DFT results

Na2CaMgAs2 (space group P-4m2) by HISS -> computed band gap Eg 1.98 eV
Li4HgN2 (space group R-3m) by SevenNet-0 (machine-learned potential) -> volume per atom 11.8 Å^3/atom
InAlPAs (space group R3m), +1% (0001) biaxial strain, out-of-plane dimension fixed by DSH -> computed band gap Eg 1.99 eV
Mg2CuAlSe4 (space group I-42m) by r2SCAN meta-GGA -> volume per atom 23.9 Å^3/atom
Be2SSe (space group I-42d) by r2SCAN meta-GGA -> elastic tensor component C13 58.77 GPa, elastic tensor component C33 148.6 GPa, elastic tensor component C44 78.01 GPa, Poisson's ratio from the Hill-averaged bulk and shear moduli 0.215, polycrystalline longitudinal elastic wave velocity vl 7.119 km s⁻¹, polycrystalline transverse sound velocity 4.291 km s⁻¹
TiTa2Al4 (space group I4/mmm) by EAM (force field) (remark: without LO-TO splitting) -> highest optical phonon frequency at Γ 318 cm^-1
MnHfO3 (space group R-3), cell parameters taken from MnPtO3 by HSE06 hybrid DFT -> magnetic moment 0.00 Bohr magnetons per atom
CaZnTa2N2O4 (space group I-42m) by r2SCAN+D3(BJ) -> heat of formation -2.13 eV per atom
Pb4SSe3 (space group Pmmm) by PET-MAD-S 1.6 (machine-learned potential) -> bulk modulus K 49 GPa
LaCo2Ge2 (space group I4/mmm) by DFT-LDA -> density of states within about 0.4 eV of the Fermi energy 0.893 states/eV per atom
Mg2Pb4S3Se3 (space group Cm) by vdW-DF-cx (remark: doubtful: it includes the strain energy of another functional's geometry) -> heat of formation -0.84 eV per atom
Cs2TlVSe4 (space group I-42m), P = 0.5 GPa by mBEEF -> computed band gap Eg 1.92 eV
MgB2C2 (space group Pnnm), +3.6% shear strain between [010] and [001] by DFT (PBEsol) -> strain energy per atom 2.355 meV atom⁻¹, shear stress 2.286 GPa
Rh2In3 (space group P-3m1), ε_[0001] = -2.4%, uniaxial by r2SCAN meta-GGA (remark: without LO-TO splitting) -> highest optical phonon frequency at Γ 222 cm^-1
Ca3AlN3 (space group P4/mmm), ε_[001] = -1%, uniaxial by HSE06 hybrid DFT -> softest optical mode frequency at q = 0 (negative if unstable) 115.6 cm^-1
CsKGa2S4 (space group I422) by optB88-vdW (remark: doubtful: it includes the strain energy of another functional's geometry) -> heat of formation -1.14 eV per atom